DFT results

Sn₂VO₆ [C2/m] by r2SCAN+U+rVV10 → formation enthalpy -1.88 eV/atom
Li₃O [P2₁/m] by r2SCAN → formation enthalpy -1.47 eV/atom